orthorhombic BaBeSiSe4(010) surface [Ama2] by r2SCAN meta-GGA => surface energy per unit area 0.44 J m-2
monoclinic RuSbAs(100) surface [P21/c] by r2SCAN+rVV10 => surface energy per unit area 1.47 J m-2
rhombohedral Sn2SeS(11-20) surface [R3m] by r2SCAN meta-GGA (remark: perhaps lowered by a distortion) => surface energy per unit area 0.18 J m-2
tetragonal Ta2W3Si10(112) surface [I4/mmm] by r2SCAN meta-GGA => surface energy per unit area 2.51 J m-2
cubic Li2MgGa(111) surface [P-43m] by r2SCAN meta-GGA => surface energy per unit area 0.82 J m-2
V2GaC [P63/mmc], (0001) surface by r2SCAN meta-GGA => surface energy per unit area 2.47 J m-2
Cd4GeTeS5 [Cc], (100) surface by r2SCAN meta-GGA => surface energy per unit area 0.37 J m-2
orthorhombic La13Bi11O24Se12(611) surface [Amm2] by r2SCAN meta-GGA => surface energy per unit area 0.83 J m-2
tetragonal MgMnSe2(111) surface [P-4m2] by r2SCAN meta-GGA => surface energy per unit area 0.71 J m-2
trigonal SnGe5O12(0001) surface [P-31m] by r2SCAN meta-GGA => surface energy per unit area 1.37 J m-2
orthorhombic CaHgO2(111) surface [Cmcm] by r2SCAN meta-GGA (remark: may be polar) => surface energy per unit area 0.88 J m-2
tetragonal LiSc2Zn4Al(113) surface [P4/mmm] by DFT (PBEsol) (remark: perhaps lowered by a distortion) => surface energy per unit area 1.39 J m-2
orthorhombic Cs6Cr7Te10(140) surface [Amm2] by r2SCAN meta-GGA => surface energy per unit area 0.17 J m-2
orthorhombic Bi4Se3S3(010) surface [Pmc21] by r2SCAN+rVV10 => surface energy per unit area 0.47 J m-2
orthorhombic NbON(100) surface [Pca21] by r2SCAN+rVV10 => surface energy per unit area 1.68 J m-2
triclinic Ga9As8N(1-11) surface [P1] by r2SCAN+rVV10 (remark: may be polar) => surface energy per unit area 1.00 J m-2